1. Mn3Co4Ge (I4/mmm): r2SCAN+DMFT at 600 K with a fixed double counting magnetic ions' share of the states at the poorer edge of the gap by DMFT, taken as 0 if there is no gap or a wide band sets it 0.00 %
2. LaO(O2) (Cmcm): HSE calculated least direct gap 1.46 eV
3. In3AlP4 (P-43m): r²SCAN formation energy -0.46 eV per atom
4. Li3LaAs2 (P-3m1): r²SCAN bulk modulus 54 GPa, shear modulus 42 GPa, Young's modulus 100.5 GPa
5. SrSn3Te4 (P4/mmm): r2SCAN+rVV10 calculated band gap 0.37 eV
6. kesterite Ag2ZnSiSe4: r²SCAN net magnetic moment 0.00 μB per atom
7. Sr2HfS4 (Pbam): r2SCAN+rVV10 shear modulus 33 GPa, Young's modulus 84 GPa
8. Zn3MnS4 (I-42m), (001) face: r²SCAN surface energy 0.75 J/m²
9. KInTe2 (I4/mcm): HSE calculated least direct gap 1.99 eV, calculated band gap with spin-orbit coupling 1.57 eV
10. SrB4S7 (Pmn21), (010) face: r²SCAN ionization potential 5.20 eV
11. FeSiB (C2/m): r2SCAN+DMFT at 600 K with a fixed double counting magnetic ions' share of the states at the poorer edge of the gap by DMFT, taken as 0 if there is no gap or a wide band sets it 0.00 %, mean lasting moment of the Fe atoms by DMFT 0.45 μB
12. Hf5Sn3 (P63/mcm): r²SCAN density 11.87 g/cm³, energy above competing phases -24 meV/atom, cohesive energy 5.63 eV/atom, states at Fermi level 0.45 per eV per atom
13. K3HP2O6F2 (Cc), (010) face: r²SCAN surface energy 0.42 J/m²
14. W3NiB3 (Cmcm): r²SCAN formation energy -0.44 eV per atom
15. CdBe2Se3 (Fdd2): r²SCAN density 4.96 g/cm³, energy above competing phases 51 meV/atom, cohesive energy 3.54 eV/atom
16. Ba2SrWO6 (C2/m): r²SCAN shear modulus 38 GPa, Young's modulus 102 GPa